Computed values

When a (201) slab of NiGeTeO6 (P42nm) is calculated with r2SCAN+U (remark: may be polar), the E_surf is 1.50 J/m2.